Simulation summary

With PBE+D4, we obtain for ClMg2P in P-6m2 (remark: doubtful) a frequency of the lowest Γ-point optical mode (negative values denote imaginary frequencies) of 145.4 cm⁻¹. With DFT-PBEsol, we obtain for ordered GaAs0.25Sb0.75 in Amm2 a frequency of the lowest Γ-point optical mode (negative values denote imaginary frequencies) of 41.01 cm⁻¹. With PBE+D3(BJ), we obtain for AlGdO3 in P3m1 a frequency of the lowest Γ-point optical mode (negative values denote imaginary frequencies) of 126.6 cm⁻¹. With PET-MAD-S 1.6 (machine-learned potential), we obtain for cubic K3Sb in Fm-3m a frequency of the lowest Γ-point optical mode (negative values denote imaginary frequencies) of 61.42 cm⁻¹. Calculations on Li2MgZrO4 in I-4m2 (+1.6% uniaxial strain along [001]) with PET-MAD-S 1.6 (machine-learned potential) yield a frequency of the lowest Γ-point optical mode (negative values denote imaginary frequencies) of -110.3 cm⁻¹. With MACE-MPA-0+D3(BJ) (machine-learned potential), we obtain for KNaSeO4 in P-3m1 a frequency of the lowest Γ-point optical mode (negative values denote imaginary frequencies) of -26.60 cm⁻¹. Calculations on AlLi2Pd in F-43m with DFT-PBEsol yield a frequency of the lowest Γ-point optical mode (negative values denote imaginary frequencies) of 204.9 cm⁻¹. Calculations on ordered LiGa0.5Al0.5Ge in R3m with DFT-PBEsol yield a frequency of the lowest Γ-point optical mode (negative values denote imaginary frequencies) of 73.58 cm⁻¹. With PET-OMat-S (machine-learned potential), we obtain for Cl2P2TaY in R-3m a frequency of the lowest Γ-point optical mode (negative values denote imaginary frequencies) of -107.1 cm⁻¹. With PET-MAD-S 1.6 (machine-learned potential), we obtain for K2BiSbTe4 in C2/m a frequency of the lowest Γ-point optical mode (negative values denote imaginary frequencies) of 39.28 cm⁻¹. Calculations on ordered In0.25Ga0.75Se in P3m1 with PET-OMAD-S+D3(BJ) (machine-learned potential) yield a frequency of the lowest Γ-point optical mode (negative values denote imaginary frequencies) of 26.49 cm⁻¹. With DFT-PBE, we obtain for LiO2Sc in P63/mmc a frequency of the lowest Γ-point optical mode (negative values denote imaginary frequencies) of -108.8 cm⁻¹. Calculations on AuPt7 in Fm-3m with DFT-PBEsol yield a frequency of the lowest Γ-point optical mode (negative values denote imaginary frequencies) of 82.78 cm⁻¹. Calculations on LiPSe2 in C2/m with WC yield a frequency of the lowest Γ-point optical mode (negative values denote imaginary frequencies) of 73.28 cm⁻¹. Calculations on CoPd3Si4 in Pm with PET-OMat-S (machine-learned potential) yield a frequency of the lowest Γ-point optical mode (negative values denote imaginary frequencies) of 98.20 cm⁻¹. Calculations on Y2InAlN4 in P3m1 with DFT-PBEsol yield a frequency of the lowest Γ-point optical mode (negative values denote imaginary frequencies) of 66.35 cm⁻¹. With DFT-r2SCAN, we obtain for cinnabar-type HgTe (-1% (0001) biaxial strain) a frequency of the lowest Γ-point optical mode (negative values denote imaginary frequencies) of 20.53 cm⁻¹. With DFT-PBEsol, we obtain for AgBaGeLiSe4 in I-4 (under uniaxial strain of +1% in the [001] direction) a frequency of the lowest Γ-point optical mode (negative values denote imaginary frequencies) of 38.18 cm⁻¹. Calculations on an atomically thin sheet of SeTeTi (lattice parameters set to MoSeTe values) with DFT-PBE yield a frequency of the lowest Γ-point optical mode (negative values denote imaginary frequencies) of 70.94 cm⁻¹. With rigid-ion Morse (force field), we obtain for ordered Mg0.5Zn0.5O in P4/mmm (-1.5% (001) biaxial strain) a frequency of the lowest Γ-point optical mode (negative values denote imaginary frequencies) of 211.8 cm⁻¹. Calculations on low quartz (O2Si) (under biaxial strain of -3% in the (0001) plane, other dimensions fixed) with PET-MAD-S 1.6 (machine-learned potential) yield a frequency of the lowest Γ-point optical mode (negative values denote imaginary frequencies) of 137.9 cm⁻¹. With MACE-MPA-0 (machine-learned potential), we obtain for zinc-blende GaSb in F-43m (+1% uniaxial strain along [110]) a frequency of the lowest Γ-point optical mode (negative values denote imaginary frequencies) of 197.7 cm⁻¹. With PBE+D3(BJ), we obtain for ordered WS0.5Se1.5 in Pmn21 (under biaxial strain of -2.25% in the (001) plane, other dimensions fixed) a frequency of the lowest Γ-point optical mode (negative values denote imaginary frequencies) of 29.82 cm⁻¹. With SevenNet-l3i5 (machine-learned potential), we obtain for BiFe2O6Ru in R3 a frequency of the lowest Γ-point optical mode (negative values denote imaginary frequencies) of 98.01 cm⁻¹.